First-principles data

Pb4SSe3 in Pmm2, neutral Pb vacancy (site 1 of 3), 32-atom cell by rVV10 => calculated maximum gap around the Fermi energy 0.354 eV, calculated ε(lowest unoccupied) − ε(highest occupied) 0.000 eV
Bi4Sb2S2Te7 in P1 by TASK => hole conductivity effective mass (directional harmonic mean) 0.170 m_0
scandium indium oxide (Sc3InO6) in R-3, point defect Y(Sc) (site 1 of 2), sublattice concentration 1/12 by GGA-PBEsol => substitution energy 0.3 eV
indium gallium selenide (In3GaSe4) in P-6m2, point defect P(Se) (site 1 of 4), sublattice concentration 1/24 by r2SCAN+D3(BJ) (remark: doubtful) => net spin magnetisation per cell 0.125 μB, highest spin moment of any atom 0.039 μB
YGeS in P4/nmm by GGA-PBEsol => V/N 20 Å3/atom
LaGa3 in P63/mmc, Pb substituting for Ga, 1 in 18 by LDA => density of states within about 0.4 eV of the Fermi energy 0.328 states/eV per atom
ReSTe in I-4m2, point defect Ru(Re), sublattice concentration 1/8 by GGA-PBEsol (remark: doubtful: the cell isn't fully relaxed) => net spin magnetisation per cell 0.424 μB, highest spin moment of any atom 0.135 μB
titanium cobalt selenide (TiCo2Se3) in P21/m by HSE => highest spin moment of any atom 2.060 μB
tetragonal SnO, point defect Cd(Sn), sublattice concentration 1/16 by LDA (remark: doubtful: it includes the strain energy of another functional's geometry) => substitution energy 1.0 eV
Cd2Zn2SSe3 in Amm2, neutral point defect V(Zn) (next to 4 Se), 32-atom supercell, referenced to the pure elements by r²SCAN => E_form 3.7 eV
Al3PAsSb(110) surface in C2221, 11.0 Å thick film by HSE => conduction band minimum below the vacuum level 3.9 eV
calcium yttrium nickel silicide (CaYNi4Si4) in Cmmm, point defect Pd(Ni), sublattice concentration 1/12 by r²SCAN => substitution energy -0.2 eV